First-principles data

bond scission in adsorbed C$_{2}$H$_{6}$ to give 2 CH$_{3}$* on Ir(100) was studied in RPBE//rev-vdW-DF2 (remark: only an estimate, as no saddle converged), where its transition-state energy relative to the gas-phase reactant equals 1.94 eV.

Within optB88-vdW//rev-vdW-DF2, the elementary step NH$_{3}$* → NH$_{2}$* + H* on the Ru(0001) surface precovered by 1.9 Me-amd nm⁻² (1.59 nm² cell, Me-amd: N,N'-dimethylacetamidinate) (remark: the same calculation in rev-vdW-DF2 missed its lab check on clean surfaces' barriers; any barrier to entering the layer is left out) is found to have a transition-state energy relative to the gas-phase reactant of 0.26 eV.